Calculated properties

KRbP$_{3}$ (space group No. 69) by DFT-r2SCAN → bulk modulus 18 GPa
ZrHSe (space group No. 187) by r²SCAN+rVV10 → bulk modulus 122 GPa